Simulation summary

Calculations on Sr2NiRhGa4 (space group Amm2) with DFT-r2SCAN yield an ε_1 at 633 nm of -6.2 and an imaginary part of the dielectric function at 633 nm of 9.7. Calculations on CuInZrSe3 (space group P21/m) with DFT-r2SCAN yield a ⟨V_Bader⟩(Cu) of 13.4 Å^3, a ⟨V_Bader⟩(In) of 28.9 Å^3, a ⟨V_Bader⟩(Zr) of 13.5 Å^3 and a ⟨V_Bader⟩(Se) of 30.4 Å^3. With DFT-r2SCAN, we obtain for Ga5CuRu4 (space group P4/mmm) a calculated band gap of 0.00 eV. Calculations on Ga4Zn2La3 (space group C2/m) with DFT-r2SCAN yield a heat of formation of -0.66 eV per atom.